Calculated properties

MS-B86bl run on CsCl-type IrAl, gallium dopant on an iridium site, on 1 of 16 sublattice sites finished: density of states within about 0.4 eV of the Fermi level = 0.311 states/eV per atom
r²SCAN+SOC run on LaAg3Zn2 (P6/mmm) finished: density of states within about 0.4 eV of the Fermi level = 0.535 states/eV per atom
rVV10 run on hexagonal TaW3S2Se6 (P-6m2, No. 187), phosphorus dopant on a selenium site (site 1 of 3), on 1 of 18 sublattice sites finished: density of states within about 0.4 eV of the Fermi level = 0.189 states/eV per atom
r²SCAN+rVV10 run on hexagonal Zr3Ta3NiGe2 (P-62m, No. 189) finished: density of states within about 0.4 eV of the Fermi level = 0.555 states/eV per atom
DFT (r2SCAN) run on orthorhombic Co5Al5Ga (Imm2, No. 44) finished: density of states within about 0.4 eV of the Fermi level = 0.405 states/eV per atom, energy of mixing from Co5Ga6 and Co5Al6 in the Immm structure = -9.294 meV/atom
SCAN+rVV10 run on orthorhombic Sc2SbS (Pnma, No. 62) finished: density of states within about 0.4 eV of the Fermi level = 0.430 states/eV per atom
DFT (r2SCAN) run on cubic Ti3NbN (Pm-3m, No. 221) finished: density of states within about 0.4 eV of the Fermi level = 0.617 states/eV per atom
hybrid DFT (HSE06) run on Nb3S4 (P63/m), Ag substituting for Nb, 1 in 12 finished: density of states within about 0.4 eV of the Fermi level = 0.262 states/eV per atom
r²SCAN+D3(BJ) run on rhombohedral TaV3Te8 (R-3m, No. 166) finished: density of states within about 0.4 eV of the Fermi level = 0.571 states/eV per atom, spin polarisation near the Fermi level = 58.25 %, largest spin moment on one atom = 1.716 μB
DFT (PBEsol) run on hexagonal Y5Si3 (P6_3/mcm, No. 193), lutetium dopant on an yttrium site (15-fold site), on 1 of 20 sublattice sites finished: density of states within about 0.4 eV of the Fermi level = 0.673 states/eV per atom
DFT (PBEsol) run on orthorhombic CaMg4Rh (Pmma, No. 51), silver dopant on a magnesium site (6-fold site), on 1 of 16 sublattice sites finished: density of states within about 0.4 eV of the Fermi level = 0.509 states/eV per atom
r²SCAN+rVV10 run on Mg2In4Ga (P1), Si substituting for In (site 8 of 8), 1 in 16 finished: density of states within about 0.4 eV of the Fermi level = 0.386 states/eV per atom
BEEF-vdW run on WNi4 (I4/m), Mo substituting for W, 25% Mo finished: density of states within about 0.4 eV of the Fermi level = 1.002 states/eV per atom
DFT (PBEsol) run on tetragonal CaLaRu2Sn2 (P4mm, No. 99), gallium dopant on a tin site (site 2 of 2), on 1 of 8 sublattice sites finished: density of states within about 0.4 eV of the Fermi level = 0.566 states/eV per atom
DFT-LDA run on tetragonal Co5Se8 (I-4m2, No. 119), neutral selenium monovacancy (3-fold site), periodic cell with 26 atoms finished: density of states within about 0.4 eV of the Fermi level = 0.797 states/eV per atom
HSE12 run on orthorhombic Y5Rh2Au (Fmmm, No. 69) finished: density of states within about 0.4 eV of the Fermi level = 0.600 states/eV per atom
BEEF-vdW run on CaLaAgSi3 (Fmmm), Sb substituting for Si (site 1 of 2), 1 in 12 finished: density of states within about 0.4 eV of the Fermi level = 0.399 states/eV per atom
DFT (PBEsol) run on monoclinic Nb6Mo5Pt (C2/m, No. 12), neutral molybdenum-on-niobium antisite (next to 7 Mo, 6 Nb and 1 Pt), periodic cell with 24 atoms finished: density of states within about 0.4 eV of the Fermi level = 0.615 states/eV per atom
MGGAC run on rhombohedral YScRu3Ni (R3m, No. 160) finished: density of states within about 0.4 eV of the Fermi level = 0.764 states/eV per atom
r²SCAN+SOC run on ZrS (P4/nmm), W substituting for Zr, 1 in 16 finished: density of states within about 0.4 eV of the Fermi level = 0.481 states/eV per atom
DFT (PBEsol) run on monoclinic Au2Cu3InSn6 (Cm, No. 8) finished: density of states within about 0.4 eV of the Fermi level = 0.352 states/eV per atom
DFT-LDA run on tetragonal LaHf2Ir2 (I4/mmm, No. 139) finished: density of states within about 0.4 eV of the Fermi level = 0.794 states/eV per atom
mTASK run on tetragonal MnFe2Ni3 (P4/mmm, No. 123) finished: density of states within about 0.4 eV of the Fermi level = 0.521 states/eV per atom, spin polarisation near the Fermi level = -54.46 %, largest spin moment on one atom = 3.776 μB
DFT (r2SCAN) run on tetragonal MgPd5Ga (P4/mmm, No. 123), neutral palladium monovacancy (11-fold site), periodic cell with 28 atoms finished: density of states within about 0.4 eV of the Fermi level = 0.530 states/eV per atom